Simulation summary

PBE+D3(BJ) run on CdI2-type SnSe2 finished: average electron effective mass = 0.26 mₑ; vs experiment: electron mass 2.9 m_e (trigonal, density-of-states)
PBE+D3(BJ) run on LaGaTe3 (P3m1) (remark: doubtful) finished: average electron effective mass = 0.78 mₑ
GGA-PBEsol run on LuNbO4 (P2/c) finished: average electron effective mass = 2.09 mₑ
r2SCAN+rVV10 run on Sn2S3Se (Cm), freestanding sheet, thickness of 3 layers (remark: doubtful) finished: average electron effective mass = 0.38 mₑ
PBE+SOC run on 2H-WTe2 (P6_3/mmc), freestanding sheet, 1L finished: average electron effective mass = 0.39 mₑ
GGA-PBEsol run on GaAl3As3Sb (Cm) finished: average electron effective mass = 0.29 mₑ
GLLB-SC run on Cd3SSe2 (Cmc2_1) finished: average electron effective mass = 0.12 mₑ
r²SCAN run on BaCaZrTiO6 (F-43m) finished: average electron effective mass = 0.64 mₑ